Computed values

- Cd3HgS2Te2 in P3m1: N12 (remark: without LO-TO splitting) highest phonon wavenumber at q = 0 (without LO–TO splitting) 272 cm-1
- tetragonal intermetallic Fe4Ni5 in I4/mmm: MACE-MPA-0 (machine-learned potential) E_form 0.0 eV atom⁻¹